With r²SCAN, we obtain for V2ZnAl (#123) a real dielectric function ε1(633 nm) of 11 and an imaginary relative permittivity (2nk) at 633 nm of 27.

With r²SCAN, we obtain for BaCaPd (#11) a real dielectric function ε1(633 nm) of -3.5 and an imaginary relative permittivity (2nk) at 633 nm of 9.8.

With r²SCAN, we obtain for Sr2Cu4AuSb3 (#115) a real dielectric function ε1(633 nm) of 0.58 and an imaginary relative permittivity (2nk) at 633 nm of 16.

With r2SCAN+rVV10, we obtain for Y4GaTe3 (Cmmm) a real dielectric function ε1(633 nm) of 2.2 and an imaginary relative permittivity (2nk) at 633 nm of 7.4.